Computed values

bare monoclinic HfO2(-111), surface O atom (bonded to 2 Hf, and to Si of the adsorbate; 0.1 Å above the adsorbate-free surface's top heavy atom) beside reacted SiH2(NHtBu)2 (split into C4H12NSi (on Hf and O) and C4H10N (on Hf)), coverage 0.76 per nm²
functional: r2SCAN+rVV10
remark: other products may be lower
shortest O–Hf bond length: 2.14 angstrom
longest O-Hf bond distance: 2.27 angstrom
length of the O-Si bond to the adsorbed species: 1.61 angstrom